Computed values

| Formula | Case | Theory | Remark | Change in conduction band offset at the top electrode relative to the stoichiometric interface [eV] |
|---|---|---|---|---|
| short-circuited Pt(001)/PbTiO3(001)/Pt(001) capacitor with a tetragonal P4mm film | 17 cation planes thick, ending in TiO2, fcc Pt strained to fit the film, abrupt single-domain model, with Sn in place of all the outermost cations at its top interface, polarized away from the top interface | LDA on r2SCAN+rVV10 geometries | not checked against measurements | 0.02 |
| shorted metal-ferroelectric-metal structure of Pca2_1 Hf0.5Zr0.5O2(111) with Ru(0001) as top and bottom electrodes | 6 cation layers, ordered alloy, hcp Ru strained to match the film, abrupt interfaces, single domain, P referenced to cubic fluorite, 1/2 extra H per outermost cation at the top interface, P pointing away from that interface | TASK on r2SCAN+rVV10 geometries | not checked against measurements | 0.12 |
| a shorted capacitor of tetragonal (P4mm) BaTiO3 (001) between RuO2-ended SrRuO3(001) electrodes | 17 cation planes thick, ending in BaO, cubic perovskite SrRuO3 strained to fit the film, abrupt single-domain model, with Sr in place of all the outermost cations at its top interface, polarized toward the top interface | r2SCAN+rVV10 | not checked against measurements; sensitive to spin; sensitive to spin in the reference capacitor | 0.02 |
| shorted metal-ferroelectric-metal structure of Pca2_1 Hf0.5Zr0.5O2(001) with Mo(110) as top and bottom electrodes | 8 cation planes thick, ordered alloy, bcc Mo strained to fit the film, abrupt single-domain model, polarization counted from cubic fluorite, with 1/2 O removed and 1/2 F added for each outermost cation at its top interface, polarized toward the top interface | PBEsol on r2SCAN+rVV10 geometries | not checked against measurements | 0.09 |
| a shorted capacitor of tetragonal (P4mm) PbTiO3 (001) between RuO2-ended SrRuO3(001) electrodes | 17 cation planes thick, ending in PbO, cubic perovskite SrRuO3 strained to fit the film, abrupt single-domain model, with Ba in place of all the outermost cations at its top interface, polarized away from the top interface | PBEsol on r2SCAN+rVV10 geometries | not checked against measurements; sensitive to spin; a band edge is near the Fermi level in r2SCAN+rVV10, so carriers may spill into the film; a band edge is near the Fermi level in r2SCAN+rVV10, so carriers may spill into the film in the reference capacitor | 0.21 |
| wurtzite-phase Al0.67Sc0.33N(0001) layer between two aluminum (111) contacts held at the same potential | 8 cation planes thick, ordered alloy with zigzag chains of the rarer cation, fcc Al strained to fit the film, abrupt single-domain model, with 1/3 N removed for each outermost cation at its top interface, polarized toward the top interface | PBEsol on r2SCAN+rVV10 geometries | not checked against measurements; an electrode reconstructed; an electrode reconstructed in the reference capacitor | -0.56 |
| a shorted capacitor of polar (Pca21) Hf0.5Zr0.5O2 (001) between W(110) electrodes | 8 cation planes thick, ordered alloy, bcc W strained to fit the film, abrupt single-domain model, polarization counted from cubic fluorite, with Nb in place of all the outermost cations and 1/2 O added for each outermost cation at its top interface, polarized away from the top interface | PBEsol on r2SCAN+rVV10 geometries | not checked against measurements | 0.10 |
| wurtzite-phase Al0.67Sc0.33N(0001) layer between two platinum (111) contacts held at the same potential | 8 cation planes thick, ordered alloy with zigzag chains of the rarer cation, fcc Pt strained to fit the film, abrupt single-domain model, with 1/3 N added for each outermost cation at its top interface, polarized away from the top interface | r2SCAN+rVV10 | not checked against measurements | 0.40 |
| wurtzite-phase Al0.67Sc0.33N(0001) layer between two molybdenum (110) contacts held at the same potential | 8 cation planes thick, ordered alloy with zigzag chains of the rarer cation, bcc Mo strained to fit the film, abrupt single-domain model, with 1 N added for each outermost cation at its top interface, polarized toward the top interface | TASK on r2SCAN+rVV10 geometries | not checked against measurements | 0.72 |
| zero-bias junction of w-Al0.67Sc0.33N(0001) with Ti-terminated TiN(111) on both sides | 8 cation planes thick, ordered alloy with zigzag chains of the rarer cation, rock-salt TiN strained to fit the film, abrupt single-domain model, with 1/3 N removed for each outermost cation at its top interface, polarized toward the top interface | PBEsol on r2SCAN+rVV10 geometries | not checked against measurements; the electrode is strained by up to 5.6% | -1.11 |